First-principles data

Compound	Symmetry	Case	Theory	Result
Bi2GaTl	P4/mmm	under biaxial strain of +2% in the (001) plane, other dimensions fixed	GGA-PBEsol	average in-plane stress (tensile positive) 1.989 GPa
CrLaBaO4	Cmcm	-	r²SCAN	maximum site-projected spin moment 2.770 Bohr magnetons